Simulation summary

Hf2RuPb in P4/nmm by DFT (r2SCAN) → cell volume per atom 21.6 Å³/atom
Ge1 Pt7 in #107 by DFT (r2SCAN) → cell volume per atom 15.6 Å³/atom
Al4 Co3 In2 Ru3 in #123 by DFT (r2SCAN) → cell volume per atom 13.6 Å³/atom
Na1 P3 Rh5 in #63 by DFT (r2SCAN) → cell volume per atom 15.6 Å³/atom